DFT results

| Compound | Symmetry | Functional | Energy of mixing ΔE_mix (reference states: AuSnAs and AuGeAs, both in space group C2) [meV atom⁻¹] |
|---|---|---|---|
| Au4SnGe3As4 | P1 | r2SCAN+D3(BJ)-ATM | 8.074 |